1. monoclinic HfO2 [P21/c], In on Hf's site next to a vacancy of O, on the O site with 3 Hf neighbours at a mean 2.08 Å, net spin 1 μB at charge 0 and 0 μB at charge -1: HISS (remark: one charge is never the lowest (negative U); one vibration describes it poorly; such barriers missed their lab check, and real ones can be far lower) classical activation energy for electron capture at charge 0, from the CC diagram 0.32 eV, electron capture barrier from Marcus theory (initial charge state 0) 0.16 eV